DFT results

| Formula | Space group | System | Functional | Remark | Result |
|---|---|---|---|---|---|
| Hf3Zn2In | - | (101)-oriented film, film thickness ca. 12 Å, Miller indices {301} in the underlying tetragonal lattice, Ag substitution at the outermost Zn positions | AM05 | - | work function Φ 3.62 eV |
| Sr2MgPd4Si3 | P-4m2 | neutral magnesium antisite on the silicon site (Mg_Si) (5-fold site), 40-site supercell | r2SCAN+SOC | - | DOS near EF (about ±0.4 eV) 0.466 states/eV per atom |
| Sc4O | Cmce | - | DFT (PBEsol) | - | lattice parameter along the a axis 6.420 Å; cell parameter along the b axis 11.34 Å; lattice constant c 5.119 Å; ρ 3.491 g cm⁻³; nearest-neighbor distance averaged over all atoms 2.213 Å; smallest interatomic separation 2.213 Å |
| ScCuZrSe4 | Imma | Hf substituting for Sc, 1 in 4 | HSE06 hybrid DFT | doubtful: it includes the strain energy of another functional's geometry | ΔE_sub 1.03 eV |